Relaxed structures from a DFT study of these cases:
- a layer of atomic F on the Mo(110) surface; 10.7 F atoms/nm²
- subsurface interstitial F under the Mo(110) surface

They can include metastable forms, forms that only their symmetry keeps from distorting, and reference structures, such as a clean host or a free molecule. Many lattices were held, and may come from another functional. Learned potentials proposed many of the starting structures, and made any amorphous part.

A slab (6 F and 48 Mo atoms), relaxed in rev-vdW-DF2 with the first 16 atoms held:
54
Lattice="7.7127 0 0 -2.5709 7.2716 0 0 0 24.6" pbc="T T F"
Mo 0 0 5.5
Mo 2.571 0.909 5.5
Mo 5.142 1.818 5.5
Mo 0 2.727 5.5
Mo 2.571 3.636 5.5
Mo 5.142 4.545 5.5
Mo 0 5.454 5.5
Mo 2.571 6.363 5.5
Mo 3.856 0 7.727
Mo 6.427 0.909 7.727
Mo 1.286 1.818 7.727
Mo 3.856 2.727 7.727
Mo -1.286 3.636 7.727
Mo 1.286 4.545 7.727
Mo 3.856 5.454 7.727
Mo -1.286 6.363 7.727
Mo 0.001 0.001 9.958
Mo 2.571 0.909 9.956
Mo 5.145 1.82 9.958
Mo -0.001 2.727 9.956
Mo 2.573 3.638 9.955
Mo 5.143 4.545 9.96
Mo 0.001 5.457 9.958
Mo 2.571 6.364 9.959
Mo 3.857 0.007 12.185
Mo 6.435 0.913 12.183
Mo 1.287 1.82 12.185
Mo 3.854 2.724 12.179
Mo -1.279 3.639 12.186
Mo 1.283 4.542 12.178
Mo 3.859 5.457 12.188
Mo -1.284 6.371 12.184
Mo 0.005 0.005 14.43
Mo 2.568 0.892 14.443
Mo 5.146 1.82 14.444
Mo -0.016 2.72 14.444
Mo 2.559 3.616 14.416
Mo 5.123 4.529 14.396
Mo 0.002 5.459 14.443
Mo 2.562 6.34 14.396
Mo 3.854 5.452 16.534
Mo 3.866 0.002 16.573
Mo 6.345 0.701 16.63
Mo 1.297 1.834 16.615
Mo 3.811 2.687 16.594
Mo -1.287 3.648 16.573
Mo 1.264 4.49 16.594
Mo -1.455 6.219 16.629
F 5.56 2.372 18.027
F 0.389 6.031 18.027
F 0.407 0.576 18.078
F 3.002 1.434 18.097
F 0.347 3.313 18.095
F 3.061 4.321 18.113

A slab (6 F and 48 Mo atoms), relaxed in rev-vdW-DF2 with the first 16 atoms held:
54
Lattice="7.7127 0 0 -2.5709 7.2716 0 0 0 24.6" pbc="T T F"
Mo 0 0 5.5
Mo 2.571 0.909 5.5
Mo 5.142 1.818 5.5
Mo 0 2.727 5.5
Mo 2.571 3.636 5.5
Mo 5.142 4.545 5.5
Mo 0 5.454 5.5
Mo 2.571 6.363 5.5
Mo 3.856 0 7.727
Mo 6.427 0.909 7.727
Mo 1.286 1.818 7.727
Mo 3.856 2.727 7.727
Mo -1.286 3.636 7.727
Mo 1.286 4.545 7.727
Mo 3.856 5.454 7.727
Mo -1.286 6.363 7.727
Mo 0.001 0.004 9.958
Mo 2.57 0.909 9.961
Mo 5.143 1.822 9.959
Mo 0.001 2.728 9.951
Mo 2.572 3.639 9.958
Mo 5.141 4.545 9.961
Mo 0.001 5.457 9.959
Mo 2.571 6.364 9.951
Mo 3.861 0.004 12.189
Mo 6.428 0.909 12.166
Mo 1.286 1.826 12.189
Mo 3.859 2.729 12.188
Mo -1.281 3.64 12.189
Mo 1.286 4.545 12.166
Mo 3.857 5.462 12.189
Mo -1.283 6.365 12.188
Mo 0.007 0.005 14.439
Mo 2.557 0.896 14.445
Mo 5.142 1.828 14.441
Mo -0.016 2.71 14.393
Mo 2.577 3.641 14.439
Mo 5.128 4.531 14.445
Mo 0 5.464 14.441
Mo 2.555 6.345 14.393
Mo 3.907 0.007 16.588
Mo 6.324 0.752 16.616
Mo 1.267 1.876 16.594
Mo 3.79 2.631 16.604
Mo -1.235 3.643 16.588
Mo 1.182 4.388 16.616
Mo 3.838 5.512 16.594
Mo -1.352 6.267 16.604
F 0.329 0.686 18.068
F 2.923 1.42 18.107
F 5.652 2.365 18.056
F 2.9 4.322 18.068
F 5.493 5.057 18.107
F 0.51 6.001 18.056

A slab (6 F and 48 Mo atoms), relaxed in rev-vdW-DF2 with the first 16 atoms held:
54
Lattice="7.7127 0 0 -2.5709 7.2716 0 0 0 24.6" pbc="T T F"
Mo 0 0 5.5
Mo 2.571 0.909 5.5
Mo 5.142 1.818 5.5
Mo 0 2.727 5.5
Mo 2.571 3.636 5.5
Mo 5.142 4.545 5.5
Mo 0 5.454 5.5
Mo 2.571 6.363 5.5
Mo 3.856 0 7.727
Mo 6.427 0.909 7.727
Mo 1.286 1.818 7.727
Mo 3.856 2.727 7.727
Mo -1.286 3.636 7.727
Mo 1.286 4.545 7.727
Mo 3.856 5.454 7.727
Mo -1.286 6.363 7.727
Mo 7.712 0 9.954
Mo 2.567 0.909 9.952
Mo 5.14 1.819 9.963
Mo -0.003 2.723 9.956
Mo 2.57 3.637 9.96
Mo 5.14 4.543 9.954
Mo -0.001 5.454 9.961
Mo 2.568 6.363 9.96
Mo 3.856 0.001 12.185
Mo 6.422 0.905 12.192
Mo 1.283 1.811 12.184
Mo 3.859 2.719 12.179
Mo 6.422 3.634 12.187
Mo 1.291 4.538 12.185
Mo 3.862 5.457 12.187
Mo -1.291 6.363 12.176
Mo 7.708 0.005 14.438
Mo 2.584 0.935 14.409
Mo -0.008 2.708 14.427
Mo 2.577 3.671 14.407
Mo 5.128 4.525 14.411
Mo 0.002 5.481 14.403
Mo 5.128 1.826 14.458
Mo 2.584 6.379 14.473
Mo -1.156 3.709 16.543
Mo 1.266 4.545 16.5
Mo -1.302 6.313 16.495
Mo 3.854 0.075 16.61
Mo 1.423 1.911 16.615
Mo 6.478 0.864 16.655
Mo 3.8 2.771 16.655
Mo 4.016 5.441 16.725
F -0.368 2.231 18.044
F 1.918 5.797 18.029
F 2.019 0.267 18.065
F 4.692 1.363 18.075
F 4.061 4.03 18.301
F 4.291 6.852 18.288

A slab (6 F and 48 Mo atoms), relaxed in rev-vdW-DF2 with the first 16 atoms held:
54
Lattice="7.7127 0 0 -2.5709 7.2716 0 0 0 24.6" pbc="T T F"
Mo 0 0 5.5
Mo 2.571 0.909 5.5
Mo 5.142 1.818 5.5
Mo 0 2.727 5.5
Mo 2.571 3.636 5.5
Mo 5.142 4.545 5.5
Mo 0 5.454 5.5
Mo 2.571 6.363 5.5
Mo 3.856 0 7.727
Mo 6.427 0.909 7.727
Mo 1.286 1.818 7.727
Mo 3.856 2.727 7.727
Mo -1.286 3.636 7.727
Mo 1.286 4.545 7.727
Mo 3.856 5.454 7.727
Mo -1.286 6.363 7.727
Mo 0.001 0.001 9.962
Mo 2.568 0.908 9.956
Mo 5.143 1.817 9.958
Mo -0.001 2.723 9.961
Mo 2.573 3.638 9.961
Mo 5.14 4.543 9.954
Mo 0.002 5.454 9.956
Mo 2.57 6.361 9.957
Mo 3.854 0.002 12.183
Mo 6.423 0.903 12.189
Mo 1.286 1.815 12.185
Mo 3.86 2.722 12.182
Mo -1.285 3.637 12.179
Mo 1.281 4.546 12.183
Mo 3.861 5.461 12.195
Mo -1.29 6.364 12.178
Mo 2.574 0.89 14.412
Mo 5.141 1.825 14.412
Mo -0.025 2.698 14.414
Mo 2.58 3.65 14.412
Mo 5.147 4.561 14.422
Mo 0.012 5.47 14.399
Mo 2.598 6.376 14.449
Mo 0.009 0.011 14.487
Mo 3.797 2.688 16.533
Mo 1.213 4.508 16.479
Mo 3.864 0.133 16.637
Mo -1.19 3.701 16.573
Mo -1.278 6.268 16.646
Mo 6.309 0.944 16.661
Mo 1.382 1.956 16.691
Mo 3.967 5.437 16.656
F 2.155 5.7 17.938
F 4.746 6.807 18.085
F 6.312 2.4 18.195
F 4.051 3.927 18.186
F -0.051 6.899 18.202
F 1.166 1.848 18.575

A slab (6 F and 48 Mo atoms), relaxed in rev-vdW-DF2 with the first 16 atoms held:
54
Lattice="7.7127 0 0 -2.5709 7.2716 0 0 0 24.6" pbc="T T F"
Mo 0 0 5.5
Mo 2.571 0.909 5.5
Mo 5.142 1.818 5.5
Mo 0 2.727 5.5
Mo 2.571 3.636 5.5
Mo 5.142 4.545 5.5
Mo 0 5.454 5.5
Mo 2.571 6.363 5.5
Mo 3.856 0 7.727
Mo 6.427 0.909 7.727
Mo 1.286 1.818 7.727
Mo 3.856 2.727 7.727
Mo -1.286 3.636 7.727
Mo 1.286 4.545 7.727
Mo 3.856 5.454 7.727
Mo -1.286 6.363 7.727
Mo 0.002 0 9.956
Mo 2.566 0.908 9.962
Mo 5.142 1.816 9.955
Mo -0.003 2.728 9.955
Mo 2.571 3.633 9.962
Mo 5.139 4.541 9.96
Mo 0.001 5.455 9.958
Mo 2.568 6.362 9.954
Mo 3.86 0.001 12.184
Mo 6.423 0.908 12.184
Mo 1.279 1.813 12.184
Mo 3.855 2.72 12.19
Mo -1.282 3.625 12.181
Mo 1.282 4.543 12.186
Mo 3.859 5.457 12.176
Mo -1.292 6.359 12.186
Mo 0.014 0.013 14.436
Mo 5.139 1.834 14.448
Mo 0.002 2.732 14.423
Mo 2.57 3.647 14.395
Mo 5.132 4.538 14.439
Mo 0.016 5.472 14.41
Mo 2.575 6.377 14.409
Mo 2.567 0.909 14.454
Mo 3.889 5.459 16.54
Mo -1.301 6.376 16.545
Mo 6.385 0.867 16.623
Mo 1.345 2.034 16.623
Mo 3.835 2.742 16.577
Mo -1.093 3.745 16.631
Mo 1.277 4.582 16.583
Mo 1.387 7.242 16.652
F 2.118 0.425 17.972
F 4.821 3.976 18
F 4.672 1.323 18.112
F -0.425 2.135 18.082
F 4.755 6.658 18.078
F 1.57 5.8 18.265

A slab (6 F and 48 Mo atoms), relaxed in rev-vdW-DF2 with the first 16 atoms held:
54
Lattice="7.7127 0 0 -2.5709 7.2716 0 0 0 24.6" pbc="T T F"
Mo 0 0 5.5
Mo 2.571 0.909 5.5
Mo 5.142 1.818 5.5
Mo 0 2.727 5.5
Mo 2.571 3.636 5.5
Mo 5.142 4.545 5.5
Mo 0 5.454 5.5
Mo 2.571 6.363 5.5
Mo 3.856 0 7.727
Mo 6.427 0.909 7.727
Mo 1.286 1.818 7.727
Mo 3.856 2.727 7.727
Mo -1.286 3.636 7.727
Mo 1.286 4.545 7.727
Mo 3.856 5.454 7.727
Mo -1.286 6.363 7.727
Mo 0.002 0.004 9.96
Mo 2.571 0.909 9.956
Mo 5.143 1.821 9.956
Mo 0 2.723 9.96
Mo 2.571 3.64 9.96
Mo 5.141 4.541 9.956
Mo -0.001 5.454 9.957
Mo 2.569 6.359 9.961
Mo 3.853 0.004 12.176
Mo 6.424 0.907 12.184
Mo 1.284 1.822 12.192
Mo 3.855 2.723 12.185
Mo -1.285 3.64 12.185
Mo 1.287 4.54 12.192
Mo 3.86 5.455 12.185
Mo -1.283 6.359 12.177
Mo 0.007 0.03 14.434
Mo 2.574 0.915 14.408
Mo 5.143 1.838 14.407
Mo 5.14 4.525 14.407
Mo -0.004 5.448 14.408
Mo 2.563 6.332 14.434
Mo 0.001 2.723 14.46
Mo 2.569 3.639 14.459
Mo 3.919 0.09 16.539
Mo -1.349 6.272 16.54
Mo 6.369 0.825 16.591
Mo 1.432 1.788 16.65
Mo 3.86 2.616 16.633
Mo -1.289 3.746 16.635
Mo 1.138 4.576 16.648
Mo 3.914 5.536 16.591
F -0.324 2.133 17.937
F 2.894 4.229 17.936
F 1.44 0.289 18.168
F 5.141 3.18 18.22
F 1.132 6.076 18.169
F 3.858 6.817 18.284

A slab (6 F and 48 Mo atoms), relaxed in rev-vdW-DF2 with the first 16 atoms held:
54
Lattice="7.7127 0 0 -2.5709 7.2716 0 0 0 24.6" pbc="T T F"
Mo 0 0 5.5
Mo 2.571 0.909 5.5
Mo 5.142 1.818 5.5
Mo 0 2.727 5.5
Mo 2.571 3.636 5.5
Mo 5.142 4.545 5.5
Mo 0 5.454 5.5
Mo 2.571 6.363 5.5
Mo 3.856 0 7.727
Mo 6.427 0.909 7.727
Mo 1.286 1.818 7.727
Mo 3.856 2.727 7.727
Mo -1.286 3.636 7.727
Mo 1.286 4.545 7.727
Mo 3.856 5.454 7.727
Mo -1.286 6.363 7.727
Mo 2.579 0.905 9.939
Mo -0.007 2.733 9.941
Mo 2.591 3.661 9.94
Mo 5.142 1.814 9.978
Mo 5.138 4.542 9.968
Mo 0 5.452 9.976
Mo 2.569 6.357 9.971
Mo 5.134 7.258 9.959
Mo 1.34 1.894 11.966
Mo 6.384 0.887 12.184
Mo 3.865 2.724 12.227
Mo 6.418 3.626 12.21
Mo 1.284 4.554 12.231
Mo 3.855 5.45 12.22
Mo -1.291 6.317 12.182
Mo 1.279 7.257 12.212
F 0.945 1.318 13.878
Mo 5.172 1.805 14.487
Mo 2.599 3.668 14.503
Mo 5.099 4.532 14.502
Mo -0.014 5.473 14.484
Mo 2.575 6.332 14.529
Mo 2.795 0.85 14.631
Mo -0.143 2.894 14.614
Mo 5.009 7.066 14.682
Mo 1.298 4.56 16.624
Mo 3.929 0.189 16.749
Mo 3.863 2.765 16.694
Mo -1.181 3.733 16.697
Mo -1.306 6.288 16.737
Mo 6.368 0.923 16.759
Mo 1.455 2.033 16.823
Mo 3.886 5.413 16.845
F 2.208 0.225 18.2
F -0.477 2.212 18.201
F 2.122 5.707 18.195
F 4.74 6.79 18.22
F 4.25 3.938 18.39

A slab (6 F and 48 Mo atoms), relaxed in rev-vdW-DF2 with the first 16 atoms held:
54
Lattice="7.7127 0 0 -2.5709 7.2716 0 0 0 24.6" pbc="T T F"
Mo 0 0 5.5
Mo 2.571 0.909 5.5
Mo 5.142 1.818 5.5
Mo 0 2.727 5.5
Mo 2.571 3.636 5.5
Mo 5.142 4.545 5.5
Mo 0 5.454 5.5
Mo 2.571 6.363 5.5
Mo 3.856 0 7.727
Mo 6.427 0.909 7.727
Mo 1.286 1.818 7.727
Mo 3.856 2.727 7.727
Mo -1.286 3.636 7.727
Mo 1.286 4.545 7.727
Mo 3.856 5.454 7.727
Mo -1.286 6.363 7.727
Mo 2.585 6.39 9.938
Mo 5.132 7.25 9.948
Mo 2.573 0.906 9.956
Mo 5.144 1.813 9.969
Mo -0.01 2.725 9.957
Mo 2.575 3.637 9.963
Mo 5.137 4.547 9.973
Mo -0.003 5.456 9.952
Mo 1.267 1.665 12.082
Mo 1.317 4.697 12.06
Mo 3.865 0.003 12.205
Mo 6.409 0.903 12.232
Mo 3.875 2.73 12.211
Mo 6.396 3.631 12.205
Mo 3.87 5.456 12.232
Mo -1.299 6.347 12.211
F 1.229 3.204 13.483
Mo 2.577 0.862 14.496
Mo 5.071 1.8 14.467
Mo 5.186 4.541 14.483
Mo -0.017 5.501 14.524
Mo 5.101 7.257 14.516
Mo 2.6 6.38 14.551
Mo 2.781 3.76 14.728
Mo -0.247 2.583 14.769
Mo -1.356 6.274 16.615
Mo 3.968 0.102 16.716
Mo 1.475 1.844 16.656
Mo 3.806 2.716 16.729
Mo 1.149 4.487 16.673
Mo -1.166 3.67 16.793
Mo 6.274 0.834 16.886
Mo 4.054 5.512 16.87
F 1.884 0.265 18.149
F 1.687 5.823 18.184
F 6.437 2.334 18.391
F 4.034 3.99 18.367
F 4.154 6.879 18.504

A slab (6 F and 48 Mo atoms), relaxed in rev-vdW-DF2 with the first 16 atoms held:
54
Lattice="7.7127 0 0 -2.5709 7.2716 0 0 0 24.6" pbc="T T F"
Mo 0 0 5.5
Mo 2.571 0.909 5.5
Mo 5.142 1.818 5.5
Mo 0 2.727 5.5
Mo 2.571 3.636 5.5
Mo 5.142 4.545 5.5
Mo 0 5.454 5.5
Mo 2.571 6.363 5.5
Mo 3.856 0 7.727
Mo 6.427 0.909 7.727
Mo 1.286 1.818 7.727
Mo 3.856 2.727 7.727
Mo -1.286 3.636 7.727
Mo 1.286 4.545 7.727
Mo 3.856 5.454 7.727
Mo -1.286 6.363 7.727
Mo -0.02 2.693 9.937
Mo 2.578 6.373 9.934
Mo 0.005 0.012 9.971
Mo 2.56 0.923 9.955
Mo 5.148 1.829 9.972
Mo 2.57 3.643 9.966
Mo 5.16 4.537 9.957
Mo 0.003 5.459 9.965
Mo 1.173 4.372 12.107
Mo 3.73 0.188 12.154
Mo 6.444 0.93 12.233
Mo 1.251 1.815 12.234
Mo 3.844 2.741 12.225
Mo -1.274 3.612 12.228
Mo 4.077 5.403 12.154
Mo -1.263 6.356 12.222
F 2.245 5.903 12.957
Mo 2.593 0.919 14.506
Mo 5.162 1.871 14.519
Mo -0.001 2.719 14.543
Mo 5.137 4.555 14.491
Mo 0.012 0.043 14.55
Mo 2.596 3.628 14.559
Mo -0.02 5.476 14.552
Mo 2.629 6.441 14.889
Mo 1.261 4.512 16.645
Mo -1.267 6.311 16.588
Mo 3.86 2.738 16.654
Mo -1.264 3.774 16.74
Mo 3.905 0.201 16.823
Mo 6.453 0.943 16.79
Mo 1.46 1.913 16.758
Mo 3.992 5.54 16.872
F 2.039 0.225 18.196
F -0.308 2.309 18.152
F 1.987 5.787 18.164
F 4.718 3.786 18.277
F 4.297 6.945 18.438

A slab (6 F and 48 Mo atoms), relaxed in rev-vdW-DF2 with the first 16 atoms held:
54
Lattice="7.7127 0 0 -2.5709 7.2716 0 0 0 24.6" pbc="T T F"
Mo 0 0 5.5
Mo 2.571 0.909 5.5
Mo 5.142 1.818 5.5
Mo 0 2.727 5.5
Mo 2.571 3.636 5.5
Mo 5.142 4.545 5.5
Mo 0 5.454 5.5
Mo 2.571 6.363 5.5
Mo 3.856 0 7.727
Mo 6.427 0.909 7.727
Mo 1.286 1.818 7.727
Mo 3.856 2.727 7.727
Mo -1.286 3.636 7.727
Mo 1.286 4.545 7.727
Mo 3.856 5.454 7.727
Mo -1.286 6.363 7.727
Mo 2.563 0.915 9.94
Mo 5.156 1.841 9.94
Mo 2.58 6.356 9.943
Mo 7.71 0.002 9.975
Mo -0.001 2.72 9.975
Mo 2.57 3.635 9.975
Mo 5.141 4.541 9.966
Mo -0.013 5.441 9.955
Mo 3.905 0.073 11.957
Mo 6.443 0.915 12.237
Mo 1.278 1.808 12.22
Mo 3.862 2.733 12.231
Mo 6.419 3.625 12.199
Mo 1.274 4.496 12.195
Mo 3.855 5.445 12.206
Mo -1.32 6.34 12.185
F 0.993 6.85 13.902
Mo 0.051 0.014 14.537
Mo 5.172 1.877 14.5
Mo -0.039 2.72 14.549
Mo 2.563 3.694 14.487
Mo 5.161 4.509 14.496
Mo -0.126 5.278 14.545
Mo 2.454 1.131 14.632
Mo 2.829 6.332 14.631
Mo 1.293 4.561 16.628
Mo 6.438 0.963 16.713
Mo 3.955 2.769 16.729
Mo 3.9 5.51 16.697
Mo -1.259 6.242 16.727
Mo 3.989 0.294 16.815
Mo 1.503 2.022 16.778
Mo -1.257 3.787 16.855
F 2.125 5.826 18.119
F 2.228 0.208 18.19
F -0.328 2.2 18.168
F 4.73 6.808 18.176
F 5.012 3.461 18.424

A slab (6 F and 48 Mo atoms), relaxed in rev-vdW-DF2 with the first 16 atoms held:
54
Lattice="7.7127 0 0 -2.5709 7.2716 0 0 0 24.6" pbc="T T F"
Mo 0 0 5.5
Mo 2.571 0.909 5.5
Mo 5.142 1.818 5.5
Mo 0 2.727 5.5
Mo 2.571 3.636 5.5
Mo 5.142 4.545 5.5
Mo 0 5.454 5.5
Mo 2.571 6.363 5.5
Mo 3.856 0 7.727
Mo 6.427 0.909 7.727
Mo 1.286 1.818 7.727
Mo 3.856 2.727 7.727
Mo -1.286 3.636 7.727
Mo 1.286 4.545 7.727
Mo 3.856 5.454 7.727
Mo -1.286 6.363 7.727
Mo 2.58 0.922 9.95
Mo 5.133 4.529 9.946
Mo 0.002 5.451 9.949
Mo 7.704 0.002 9.95
Mo 5.141 1.82 9.967
Mo -0.001 2.73 9.967
Mo 2.573 3.643 9.965
Mo 2.573 6.36 9.971
Mo -1.32 6.316 12.005
Mo 3.884 0.018 12.176
Mo 6.426 0.912 12.21
Mo 1.286 1.858 12.172
Mo 3.866 2.756 12.188
Mo 6.409 3.623 12.219
Mo 1.285 4.545 12.213
Mo 3.849 5.456 12.237
F -1.11 6.777 14.015
Mo 2.672 1.096 14.424
Mo 5.106 1.83 14.489
Mo -0.014 2.674 14.458
Mo 2.608 3.653 14.507
Mo 0.128 5.267 14.539
Mo 2.468 6.346 14.507
Mo 5.084 4.511 14.564
Mo 7.356 0.005 14.741
Mo 1.26 1.861 16.619
Mo 6.413 3.647 16.649
Mo 3.689 0.031 16.652
Mo 3.819 2.528 16.684
Mo 1.228 4.312 16.703
Mo 6.246 0.71 16.812
Mo 3.745 5.48 16.909
Mo -1.372 5.984 17.003
F 0.177 0.94 18.174
F 5.397 2.618 18.195
F 2.328 4.907 18.381
F 0.092 6.669 18.365
F 4.955 5.612 18.596

A slab (6 F and 48 Mo atoms), relaxed in rev-vdW-DF2 with the first 16 atoms held:
54
Lattice="7.7127 0 0 -2.5709 7.2716 0 0 0 24.6" pbc="T T F"
Mo 0 0 5.5
Mo 2.571 0.909 5.5
Mo 5.142 1.818 5.5
Mo 0 2.727 5.5
Mo 2.571 3.636 5.5
Mo 5.142 4.545 5.5
Mo 0 5.454 5.5
Mo 2.571 6.363 5.5
Mo 3.856 0 7.727
Mo 6.427 0.909 7.727
Mo 1.286 1.818 7.727
Mo 3.856 2.727 7.727
Mo -1.286 3.636 7.727
Mo 1.286 4.545 7.727
Mo 3.856 5.454 7.727
Mo -1.286 6.363 7.727
Mo 0.001 0.001 9.957
Mo 2.567 0.907 9.956
Mo 5.142 1.821 9.963
Mo -0.001 2.726 9.955
Mo 2.572 3.638 9.957
Mo 5.141 4.544 9.959
Mo 0.002 5.456 9.963
Mo 2.569 6.361 9.957
Mo 6.431 0.906 12.173
Mo 1.284 1.819 12.184
Mo 3.855 2.732 12.182
Mo -1.279 3.64 12.188
Mo 1.284 4.544 12.182
Mo 3.864 5.458 12.186
Mo -1.285 6.354 12.189
Mo 1.29 7.27 12.187
Mo 2.542 0.884 14.416
Mo 5.168 1.854 14.407
Mo 0.009 2.744 14.407
Mo 2.585 3.649 14.422
Mo 2.539 6.336 14.399
Mo 5.142 7.265 14.438
Mo 5.147 4.574 14.481
Mo -0.01 5.447 14.458
Mo 3.909 0.054 16.51
Mo 6.363 0.807 16.507
Mo 3.84 2.585 16.53
Mo 1.374 1.913 16.601
Mo -1.186 3.664 16.602
Mo 1.34 4.433 16.639
Mo 3.869 5.594 16.731
Mo -1.384 6.42 16.738
F -0.663 2.05 18.023
F 4.919 3.448 18.045
F 0.481 6.048 17.965
F 1.485 0.686 18.237
F 2.655 4.817 18.242
F 5.153 5.898 18.378

A slab (6 F and 48 Mo atoms), relaxed in rev-vdW-DF2 with the first 16 atoms held:
54
Lattice="7.7127 0 0 -2.5709 7.2716 0 0 0 24.6" pbc="T T F"
Mo 0 0 5.5
Mo 2.571 0.909 5.5
Mo 5.142 1.818 5.5
Mo 0 2.727 5.5
Mo 2.571 3.636 5.5
Mo 5.142 4.545 5.5
Mo 0 5.454 5.5
Mo 2.571 6.363 5.5
Mo 3.856 0 7.727
Mo 6.427 0.909 7.727
Mo 1.286 1.818 7.727
Mo 3.856 2.727 7.727
Mo -1.286 3.636 7.727
Mo 1.286 4.545 7.727
Mo 3.856 5.454 7.727
Mo -1.286 6.363 7.727
Mo 0 0.003 9.957
Mo 2.569 0.909 9.961
Mo 5.142 1.822 9.959
Mo 0 2.728 9.951
Mo 2.571 3.639 9.958
Mo 5.14 4.544 9.961
Mo 0 5.458 9.959
Mo 2.571 6.364 9.951
Mo 3.861 0.002 12.188
Mo 6.429 0.907 12.166
Mo 1.287 1.824 12.189
Mo 3.859 2.727 12.187
Mo -1.281 3.638 12.189
Mo 1.287 4.543 12.166
Mo 3.858 5.461 12.189
Mo -1.282 6.363 12.188
Mo 0.006 0.004 14.443
Mo 2.553 0.896 14.444
Mo 5.14 1.826 14.438
Mo -0.019 2.71 14.393
Mo 2.577 3.64 14.442
Mo 5.124 4.532 14.444
Mo -0.001 5.463 14.437
Mo 2.552 6.346 14.393
Mo 3.904 0.001 16.577
Mo 6.337 0.742 16.617
Mo 1.269 1.879 16.607
Mo 3.808 2.616 16.602
Mo -1.24 3.637 16.573
Mo 1.196 4.378 16.616
Mo 3.841 5.515 16.608
Mo -1.332 6.25 16.602
F 5.629 2.38 18.049
F 0.301 0.716 18.08
F 2.905 1.433 18.107
F 2.874 4.346 18.079
F 5.471 5.076 18.11
F 0.49 6.013 18.051

A slab (6 F and 48 Mo atoms), relaxed in rev-vdW-DF2 with the first 16 atoms held:
54
Lattice="7.7127 0 0 -2.5709 7.2716 0 0 0 24.6" pbc="T T F"
Mo 0 0 5.5
Mo 2.571 0.909 5.5
Mo 5.142 1.818 5.5
Mo 0 2.727 5.5
Mo 2.571 3.636 5.5
Mo 5.142 4.545 5.5
Mo 0 5.454 5.5
Mo 2.571 6.363 5.5
Mo 3.856 0 7.727
Mo 6.427 0.909 7.727
Mo 1.286 1.818 7.727
Mo 3.856 2.727 7.727
Mo -1.286 3.636 7.727
Mo 1.286 4.545 7.727
Mo 3.856 5.454 7.727
Mo -1.286 6.363 7.727
Mo 7.707 0.002 9.947
Mo 2.588 0.932 9.93
Mo 0.008 5.452 9.948
Mo 5.139 1.815 9.97
Mo 0.002 2.724 9.97
Mo 2.573 3.634 9.964
Mo 5.135 4.534 9.961
Mo 2.571 6.362 9.976
Mo -1.222 6.445 11.991
Mo 3.869 0.012 12.228
Mo 6.428 0.907 12.209
Mo 1.282 1.826 12.224
Mo 3.844 2.719 12.209
Mo 6.411 3.592 12.18
Mo 1.274 4.533 12.212
Mo 3.813 5.429 12.183
F -1.648 5.849 13.896
Mo 2.538 0.912 14.506
Mo 5.108 1.793 14.485
Mo -0.041 2.759 14.485
Mo 2.561 3.6 14.504
Mo 2.586 6.356 14.477
Mo 7.59 0.17 14.645
Mo 0.246 5.416 14.569
Mo 4.945 4.331 14.666
Mo 3.811 0.084 16.671
Mo 6.351 0.811 16.74
Mo 1.262 1.957 16.678
Mo 3.815 2.546 16.719
Mo -1.222 3.802 16.672
Mo 1.298 4.409 16.728
Mo 3.815 5.676 16.904
Mo -1.255 6.195 16.934
F 5.227 3.044 18.212
F 0.064 1.237 18.254
F 2.463 4.997 18.374
F 0.132 6.855 18.387
F 5.123 5.804 18.536

A slab (6 F and 48 Mo atoms), relaxed in rev-vdW-DF2 with the first 16 atoms held:
54
Lattice="7.7127 0 0 -2.5709 7.2716 0 0 0 24.6" pbc="T T F"
Mo 0 0 5.5
Mo 2.571 0.909 5.5
Mo 5.142 1.818 5.5
Mo 0 2.727 5.5
Mo 2.571 3.636 5.5
Mo 5.142 4.545 5.5
Mo 0 5.454 5.5
Mo 2.571 6.363 5.5
Mo 3.856 0 7.727
Mo 6.427 0.909 7.727
Mo 1.286 1.818 7.727
Mo 3.856 2.727 7.727
Mo -1.286 3.636 7.727
Mo 1.286 4.545 7.727
Mo 3.856 5.454 7.727
Mo -1.286 6.363 7.727
Mo 2.574 3.641 9.949
Mo -0.001 0.003 9.958
Mo 2.571 0.906 9.953
Mo 5.138 1.822 9.955
Mo -0.001 2.729 9.958
Mo 5.142 4.543 9.96
Mo -0.002 5.455 9.967
Mo 2.571 6.355 9.96
Mo 3.869 0.008 12.184
Mo 6.415 0.918 12.164
Mo 1.296 1.839 12.17
Mo 3.859 2.731 12.175
Mo 6.421 3.651 12.199
Mo 1.298 4.55 12.192
Mo 3.872 5.459 12.197
Mo -1.271 6.362 12.178
Mo 7.572 0.184 14.355
Mo 2.593 0.925 14.354
Mo 0.005 2.728 14.396
Mo 5.125 4.493 14.448
Mo 5.1 1.806 14.467
Mo 2.63 3.644 14.463
Mo 0.174 5.424 14.454
Mo 2.585 6.315 14.458
F -1.565 6.114 15.452
Mo 1.306 1.833 16.542
Mo 3.837 2.462 16.608
Mo 6.309 0.574 16.704
Mo -1.225 3.518 16.666
Mo 1.326 4.306 16.677
Mo 1.21 7.238 16.669
Mo 3.842 5.397 17.009
Mo -1.126 5.717 17.396
F 0.25 0.841 18.057
F 5.431 2.454 18.138
F 2.421 4.808 18.406
F 0.388 6.635 18.542
F 5.019 5.532 18.771
